DFT-PBEsol predicts that Mg₂BaO₃ (space group Immm) (ε_biax = -0.75% in the (010) plane) has a longest center-to-vertex distance in the Mg coordination polyhedron of 2.116 angstrom and a relative change in the (010) interplanar spacing of 0.548 %.
HSE06+D3 predicts that ordered MgBr₀.₅I₁.₅ (space group Pm) (ε_[010] = +1.5%, uniaxial) has a longest center-to-vertex distance in the Mg coordination polyhedron of 2.924 angstrom and a mean strain normal to the load axis of -0.393 %.
DFT-r2SCAN predicts that Zr₂Hf₄Mg₃ (space group P1̄) (pressurized to 4 GPa) has a longest center-to-vertex distance in the Mg coordination polyhedron of 3.184 angstrom and a (V − V_0)/V_0 of -4.573 %.
DFT-r2SCAN predicts that MgCd2WO6 (space group R3) (+4.5% shear strain between [0001] and [11-20]) (remark: doubtful: two programs disagree under PBEsol) has a longest center-to-vertex distance in the Mg coordination polyhedron of 2.179 angstrom.
DFT-r2SCAN gives wurtzite-derived Mg₂PN₃ a longest center-to-vertex distance in the Mg coordination polyhedron of 2.139 angstrom.
DFT-r2SCAN gives Mg₃BeTe₄ (space group Cm) (ε_[010] = -1%, uniaxial) a longest center-to-vertex distance in the Mg coordination polyhedron of 2.852 angstrom and a mean strain normal to the load axis of 0.273 %.
DFT-r2SCAN predicts that ordered Mg₀.₇₅Cd₀.₂₅S₀.₂₅Se₀.₂₅Te₀.₅ (space group Cm) (pressurized to 4 GPa) has a longest center-to-vertex distance in the Mg coordination polyhedron of 2.699 angstrom and a (V − V_0)/V_0 of -7.322 %.